First-principles data

aluminum antimonide was studied in HSE06 (partly with r²SCAN force constants) + 3- and 4-phonon and isotope scattering (remark: not checked against measurements), where its mean phonon scattering rate at 300 K (0.5 THz) equals 1.5 ns⁻¹, its mean phonon scattering rate at 300 K (1 THz) equals 2.6 ns⁻¹, its mean phonon scattering rate at 300 K (1.5 THz) equals 7.7 ns⁻¹, its mean phonon scattering rate at 300 K (2 THz) equals 17 ns⁻¹ and its mean phonon scattering rate at 300 K (3 THz) equals 13 ns⁻¹.